First-principles data

* zincblende GaAs in #216, H in an interstitial position, defect charge of +1: GGA-PBEsol (remark: from a small supercell, whose images affect the defect strongly; rough, as an atom is too loosely held to be harmonic) stretching force constant between H and As (the nearest As) 12.3 eV/Å², stretching force constant between H and Ga (the nearest Ga) 1.4 eV/Å², stretching force constant between H and Ga (the 2nd to 4th nearest Ga) 0.2 eV/Å², stretching force constant between H and As (the 2nd to 4th nearest As) 0.4 eV/Å²